DFT results

We ran r²SCAN+D3(BJ) on HfVSn2S8 (P3m1, trigonal) (spins alternating (0001) planes) (remark: doubtful: it includes the strain energy of another functional's geometry) and found that its energy relative to the ferromagnetically initialized configuration is -0.42 meV per V atom. When Mg2Cd2ZnS5 (R3m, rhombohedral) is calculated with DFT (r2SCAN), the computed band gap is 1.47 eV.